r2SCAN+rVV10 run on NbMoS4 [Pm] finished: Mo quadrupolar coupling magnitude = 3.62 MHz, highest ν_NQR(Mo) = 1.08 MHz
r2SCAN run on Sr2CeHfO6 [P21/c] finished: number of 5d electrons per cerium atom in filled states = 1.5, band center ε_5d − E_VBM of occupied Ce states = -2.25 eV, number of 4f electrons per cerium atom in filled states = 0.9, band center ε_4f − E_VBM of occupied Ce states = -0.89 eV, number of 5d electrons per hafnium atom in filled states = 1.7, band center ε_5d − E_VBM of occupied Hf states = -2.40 eV
r2SCAN run on Y8P4Se3S [R-3m] finished: real permittivity ε′ at 633 nm = 1.7, imaginary permittivity ε″ at 633 nm = 1.5
r2SCAN run on La2Ni2SbAs [P-6m2] finished: rigidity modulus = 38.5 GPa, E = 102 GPa, Poisson's ratio = 0.32, ρ_calc = 7.36 g/cm3, bulk modulus = 92.2 GPa, universal elastic anisotropy index = 0.20
r2SCAN run on TiVP2 [P-3m1] finished: ε2^inter(3 eV) = 12, ε2^inter(5 eV) = 11
r2SCAN run on CaMg4Ir [Pmma] finished: nearest-neighbour Mg–Ir distance = 2.62 angstrom, nearest-neighbour Ca–Ir distance = 2.97 angstrom
r2SCAN run on Ba2Pd6SbP [R-3m] finished: bulk resistivity times mean free path along the axis where the product is largest = 33.2 ×10⁻¹⁶ Ω m²
r2SCAN run on ScPtAg [Cmcm] finished: bulk resistivity times mean free path along the axis where the product is largest = 38.8 ×10⁻¹⁶ Ω m²
r2SCAN run on CuPtO2 [Pmmm] finished: average volume per atom = 11.9 Å³ per atom
r2SCAN run on PdPtZn2 [P4/mmm] finished: Zn quadrupolar coupling magnitude = 7.22 MHz, highest ν_NQR(Zn) = 1.98 MHz
r2SCAN run on BaRhPt [Imma] finished: elastic constant C44 = 55.5 GPa, elastic constant C55 = 57.3 GPa, elastic constant C66 = 39.5 GPa
r2SCAN+U run on CaMn2F6 [P42/mnm] finished: rigidity modulus = 27.5 GPa, E = 74.5 GPa, Poisson's ratio = 0.36, ρ_calc = 3.47 g/cm3, bulk modulus = 84.9 GPa, universal elastic anisotropy index = 2.9